Calculated properties

Q: What does rev-vdW-DF2//r2SCAN+rVV10 give for the etch step (*O)SiF3 + HCl(g) → *OH + SiClF3(g) (HCl breaking the last Si-O back bond; once the site has reacted with 2 HF) on α-cristobalite SiO2(101) with 4.9 F per nm² (1.63 nm² cell) (remark: not checked against measurements)?
A: The binding energy of the reactant to the surface (negative if bound) is -0.27 eV, the E(separated products) − E(separated reactants) is 0.36 eV, the ΔE on going from isolated reactants to isolated products at the preferred site among those tested is 0.28 eV, the reaction energy from separated reactants to adsorbed products is 0.06 eV and the desorption energy of the gas-phase product is 0.30 eV.

Task: estimate the rev-vdW-DF2//r2SCAN+rVV10 result for the reaction Ge2H6(g) → GeH3* + GeH3* (dissociative adsorption; GeH3 goes to the Si rest atom and GeH3 to the Si adatom) at an adatom and the nearest rest atom (bare Si and bare Si) on clean Si(111)-2×2 with adatoms (1.54 nm² cell) (remark: not checked against measurements).
Answer: binding energy before reaction (negative if bound) -0.40 eV and energy change on going from the separated reactants to the product -1.98 eV